At the vdW-DF-C09 level, Ruddlesden-Popper Sr2TiO4 (shear strain of +0.75% between the [001] and [110] directions) shows an E_strain of 0.172 meV/atom and a shearing stress of 0.544 GPa.
At the DFT (PBEsol) level, VCo2 in Immm, no. 71 (in the WCo2 lattice) shows a calculated E_g of 0.00 eV.
According to HSE06 hybrid DFT, MoPt4 in I4/m has a calculated E_g of 0.00 eV.
At the HSE06 hybrid DFT level, ordered Sn0.5Ge0.5Se2 in C2, no. 5 (remark: without LO-TO splitting) shows a highest optical phonon frequency at Γ of 290 cm-1.